Simulation summary

r2SCAN predicts that ScTa4C4 (I4/m) has a mass density of 12.03 g/cm^3, an energy above the convex hull of competing phases of 0 meV/atom, a cohesive energy E_c of 8.15 eV atom⁻¹ and a DOS at E_F of 0.18 per eV per atom.

r2SCAN predicts that Mn2CoSn3 (Cmmm) has a mass density of 7.48 g/cm^3, an energy above the convex hull of competing phases of 79 meV/atom, a cohesive energy E_c of 3.50 eV atom⁻¹ and a DOS at E_F of 0.58 per eV per atom.

r2SCAN+U gives CeMnTeO6 (P-31c, No. 163) a mass density of 5.90 g/cm^3 and an energy above the convex hull of competing phases of 34 meV/atom.

rev-vdW-DF2 gives Pt2Te3 (R-3m) a mass density of 10.61 g/cm^3, an energy above the convex hull of competing phases of -2 meV/atom and a DOS at E_F of 0.29 per eV per atom.

r2SCAN gives dialuminum triselenide (Al2Se3) (Cc, No. 9) a mass density of 3.81 g/cm^3, an energy above the convex hull of competing phases of -44 meV/atom and a cohesive energy E_c of 3.96 eV atom⁻¹. In experiments on Al2Se3 (Cc), the density is 3.91 g/cm³ (monoclinic). In experiments on Al2Se3 (phase not stated), the cohesive energy is 3.93 eV per atom (heats of formation).

PBEsol predicts that copper(II) metavanadate (CuV2O6) (P-1, No. 2) has a mass density of 3.81 g/cm^3 and an energy above the convex hull of competing phases of -8 meV/atom.

r2SCAN predicts that AgAlO2 (Pna21) has a mass density of 5.44 g/cm^3, an energy above the convex hull of competing phases of 83 meV/atom and a cohesive energy E_c of 5.13 eV atom⁻¹.

r2SCAN+rVV10 gives In3SbSe6 (P-1, No. 2) a mass density of 5.45 g/cm^3, an energy above the convex hull of competing phases of 31 meV/atom and a cohesive energy E_c of 3.25 eV atom⁻¹.